Calculated properties

| Formula | Symmetry | System | Method | Remark | Result |
|---|---|---|---|---|---|
| β-Ga2O3 | #12 | S–vacancy complex (S_O–Vac_Ga), charge 0, spin 1/2, on the Ga site with 4 O at a mean 1.84 Å and the O site with 3 Ga at a mean 1.87 Å, about C1 symmetry, nucleus: Ga with 6 O at 1.93 to 2.05 Å, 3.08 Å from the atom with the most spin | PBEsol on HSE06 geometries | a lower, rearranged state exists | e²qQ/h for ⁶⁹Ga 13.1 MHz; Voronoi spin population of the atom 0.005 electrons |
| wurtzite GaN | #186 | Be–Mg complex (Be_Ga–Mg_Ga), charge -1, spin 1/2, about C1 symmetry, nucleus: Ga with 4 N at 1.93 to 1.97 Å, 1.97 Å from the atom with the most spin | DFT-HSE06 | - | e²qQ/h for ⁶⁹Ga 8.59 MHz; quadrupolar asymmetry parameter η_Q 0.64; Voronoi spin population of the atom -0.006 electrons; atomic s spin population ρ_s (PAW sphere) -0.005 electrons; p-orbital spin population in the atom's PAW sphere -0.011 electrons; N_d↑ − N_d↓ in the atom's PAW sphere 0.009 electrons |